With PBEsol, we obtain for Ta self-diffusion along the Σ3 (111)[1-10] symmetric tilt grain boundary in bcc Ta (remark: the same calculation in r2SCAN missed its lab check) an E_f(V_Ta) of 0.52 eV.